r²SCAN predicts that the Σ89 (13 3 0)[001] symmetric tilt grain boundary in bcc Mo (remark: not checked against measurements) has a work of separation W_sep to relaxed, clean crystal surfaces of 4.75 J m⁻² and a work of separation of the perfect crystal along the grain boundary planes of 6.85 J m⁻². ωB97M-V//ωB97X-D3(BJ) predicts that the gas-phase dissociation WH2Cl2⁺ → WH2Cl⁺ + Cl (remark: not checked against measurements) has a ΔE of dissociation at 0 K of 4.65 eV.